Calculated properties

Pt5S in C2/m by PBEsol -> K_0 233 GPa
Sr2Bi2O7 in C2/m by HSE06 -> ΔE_f -1.58 eV per atom
HfO2 in Pnma by PBEsol -> electron effective mass m* 0.61 m_0
RbKNaBi in P63mc by PET-MAD-S 1.6 (machine-learned potential) -> K_0 9 GPa
BaZrTi2O7 in C2 by HSE06 -> average volume per atom 15.3 Å³/atom
Ba9Ge4O in I4/m, +1.5% uniaxial strain along [001] by HSE06 -> mean ε_trans -0.480 %
Ca2PdAu3In2 in P3m1 by MACE-MPA-0 (machine-learned potential) -> ΔE_f -0.64 eV per atom
NbHf2SiC4 in P3m1 by SCAN -> computed band gap 0.00 eV
ZnSc2GeO6 in P4/mmm by LAK -> average DOS within approximately ±0.2 eV of the Fermi level 0.144 states/eV per atom
Sc3SbIn2F14 in Imm2, at 5 GPa by r²SCAN -> harmonic mean of the directional hole effective masses 1.794 m_0
ScInPbI6 in P312 by r²SCAN -> average volume per atom 44.3 Å³/atom
Fe2Pt3Pd2 in C2/m, spins parallel by AM05 -> average volume per atom 13.9 Å³/atom